DFT results

Formula & Space group & Theory & Remark & E_mix (ref. PbS and SrS, both Fm3̄m) [meV/atom] \\
\hline
SrPbS₂ & P4/mmm & DFT-PBEsol & doubtful & -15.06 \\
Sr₃PbS₄ & Pm3̄m & PBE0-1/3 & doubtful: it includes the strain energy of another functional's geometry & -15.95 \\